| compound | symmetry | theory | average Ca Bader charge [e] | average Ni Bader charge [e] | average B Bader charge [e] | average N Bader charge [e] |
|---|---|---|---|---|---|---|
| tetragonal Ca<sub>3</sub>Ni<sub>4</sub>B<sub>4</sub>N<sub>3</sub> | I4/mmm | DFT (r2SCAN) | 1.46 | -0.13 | 0.63 | -2.14 |